First-principles data

ωB97M-V/C-PCM//B3LYP-D4 run on aqueous Si-N bond scission in Si(NHSiH3)2F-NHSiH3 (a cluster representing silicon nitride) by H3PO4 in the presence of H3O⁺, 3 additional explicit water molecules, 1 M preassociated etchant, associative pathway (remark: this method missed its lab check) finished: ΔG_RC relative to isolated reactants (T = 25 °C) = 21.8 kJ mol⁻¹, Gibbs free energy of the first transition state (Si-O bond formation) relative to the separated reactants at 25 °C = 38.5 kJ mol⁻¹, G_rel of the intermediate (adduct, 25 °C, separated reactants as reference) = 8.7 kJ mol⁻¹, Gibbs free energy of TS2 (Si–N bond cleavage) relative to the separated reactants at 25 °C = 23.3 kJ mol⁻¹
PBEsol on HSE06 geometries run on magnesia, Na replacing Mg next to an O vacancy, charge 0, spin 1/2, about C4v symmetry, nucleus: O with 6 Mg at 2.09 to 2.14 Å, 3.67 Å from the atom with the most spin, mean of 4 alike finished: Fermi contact hyperfine coupling a_iso of ¹⁷O = -16.5 MHz, anisotropic part b of the ¹⁷O hyperfine interaction (A∥ = a_iso + 2b) = -2.80 MHz, local spin population from Voronoi analysis = 0.020 electrons